Computed values

non-crystalline In–Ga–Zn oxide with [In]:[Ga]:[Zn] = 4:1:1, O atom (bonded to 1 In and 3 Ga; 3.91 Å from the defect) at interstitial H (charge -1; as H on metal; nearest metals In at 1.9 Å, In at 2.0 Å, In at 2.7 Å, In at 2.9 Å and In at 3.5 Å) / r²SCAN (remark: such values missed their lab check; a learned potential made the glass; usually not the lowest form at this charge) / electric quadrupole coupling constant C_Q of the O-17 nucleus: -3.41 MHz / asymmetry ηQ of the quadrupole coupling tensor: 0.85
hydroxylated monoclinic ZrO2(001), with 7.5 bridging OH per nm², reaction O-Ta(NMe2)4* + H2O → O-Ta(NMe2)3(OH)* + HNMe2 (co-reactant's ligand exchange; following O-H* + Ta(NMe2)5 → O-Ta(NMe2)4* + HNMe2; the grafted Ta is bonded to two O of the surface), calculated in a cell of 1.07 square nanometers / r2SCAN+rVV10 / ΔE_ZPE for reactant adsorption before reaction: 0.11 eV / vibrational zero-point energy of the separated products relative to the separated reactants: 0.02 eV
baddeleyite-type HfO2, Sc(Hf)-Vac(O) associate, O site type: 4 × Hf at mean 2.20 Å, spin polarization 0 μB at q = -1 and 1 μB at q = -2 / r2SCAN + one-dimensional multiphonon theory with HSE06 coupling (remark: the pair isn't bound at some charges; one charge would lose its carrier to a band; such values missed their lab check badly, and real capture can be far faster) / direct NMP electron capture cross section, 300 K, charge state -1: 1.3e-20 cm²
one F atom on suspended single-layer 1H-MoS2 with one upper-face S replaced by O / rev-vdW-DF2 on r2SCAN+rVV10 geometries (remark: r2SCAN+rVV10 missed the one such barrier measured; partly strain, at r2SCAN+rVV10's lattice constant) / saddle-point energy for passage through the sheet, relative to the pristine-sheet adatom: 3.04 eV